the intermetallic PtAu4Ag4 (100) surface in I4/mmm (8.5 Å thick layer) was studied in EAM (force field), where its E_surf equals 1.11 J/m².